Simulation summary

* the reaction Ru(tmm)(CO)2* → Ru(CO)2* + tmm* on Ru(10-11), tmm: trimethylenemethane: rev-vdW-DF2 (remark: this method missed its lab check) activation barrier from the adsorbed reactant 0.77 eV